- low-density non-crystalline InGaZnO₄ (mass density 5.53 g/cm³), O atom (bonded to 2 In and 3 Zn; 3.65 Å from the defect) at interstitial H (charge -1; as H on metal; nearest metals In at 1.8 Å, In at 2.0 Å, In at 3.3 Å, Zn at 3.4 Å and Ga at 3.4 Å): HSE06 on r2SCAN geometries (remark: such values missed their lab check; a learned potential made the glass; usually not the lowest form at this charge) C_Q (e²qQ/h) of ¹⁷O -1.63 MHz
- amorphous 2:2:1 indium-gallium-zinc oxide, O atom (bonded to 1 In and 2 Ga at 1.85 to 2.11 Å), pristine structure from quench run 8: r2SCAN with semicore states (remark: such values missed their lab check; a learned potential made the glass) C_Q (e²qQ/h) of ¹⁷O 5.16 MHz
- amorphous 4:2:3 indium-gallium-zinc oxide, O atom (bonded to 1 In and 3 Zn; 3.72 Å from the defect) at interstitial H (charge -1; as a hydroxyl; nearest metals Ga at 2.3 Å, Zn at 2.5 Å, Zn at 2.5 Å, Zn at 2.5 Å and Ga at 2.6 Å): HSE06 on r2SCAN geometries (remark: such values missed their lab check; a learned potential made the glass; it may ionize in a larger cell; metals trap two of the electrons, and in HSE06 such forms are almost never as stable as charge +1) C_Q (e²qQ/h) of ¹⁷O -2.45 MHz
- amorphous ternary oxide containing gallium and zinc in a mole ratio of 2 to 1, O atom (bonded to 1 Ga and 3 Zn at 1.91 to 2.10 Å), pristine structure from quench run 1: r2SCAN (remark: such values missed their lab check; a learned potential made the glass; the sign means little, as η is near 1) C_Q (e²qQ/h) of ¹⁷O -1.26 MHz, electric field gradient asymmetry parameter 0.95
- amorphous In-Ga-Zn oxide (In:Ga:Zn = 1:3:2), O atom (bonded to 1 In, 1 Ga and 1 Zn; 3.44 Å from the defect) at interstitial H (charge +1; as a hydroxyl; nearest metals Ga at 2.5 Å, Zn at 2.6 Å, Zn at 2.6 Å, Zn at 2.7 Å and Zn at 2.7 Å): r2SCAN (remark: such values missed their lab check; a learned potential made the glass) C_Q (e²qQ/h) of ¹⁷O 2.20 MHz, electric field gradient asymmetry parameter 0.75
- amorphous In-Ga-Zn oxide (In:Ga:Zn = 2:1:1), O atom (bonded to 2 In, 1 Ga and 1 Zn at 1.86 to 2.45 Å), defect-free, quenched sample 6: LAK on r2SCAN geometries (remark: such values missed their lab check; a learned potential made the glass; the sign means little, as η is near 1) C_Q (e²qQ/h) of ¹⁷O -3.00 MHz
- amorphous ternary oxide containing gallium and zinc in a mole ratio of 1 to 5, O atom (bonded to 2 Ga and 2 Zn; 3.12 Å from the defect) at an O vacancy (charge 0; the missing O was bonded to 4 Zn; nearest metals Zn at 1.6 Å, Zn at 1.7 Å, Zn at 1.7 Å, Zn at 1.9 Å and Zn at 3.7 Å): r2SCAN (remark: such values missed their lab check; a learned potential made the glass) C_Q (e²qQ/h) of ¹⁷O 2.32 MHz, electric field gradient asymmetry parameter 0.62
- amorphous In-Zn oxide (In:Zn = 1:1), O atom (bonded to 3 In and 1 Zn; 3.92 Å from the defect) at an O vacancy holding one H (charge +1; as H on metal; the missing O was bonded to 1 In and 3 Zn; nearest metals Zn at 1.9 Å, Zn at 2.0 Å, Zn at 2.2 Å, In at 2.4 Å and Zn at 3.0 Å): r2SCAN (remark: such values missed their lab check; a learned potential made the glass) C_Q (e²qQ/h) of ¹⁷O 2.14 MHz, electric field gradient asymmetry parameter 0.74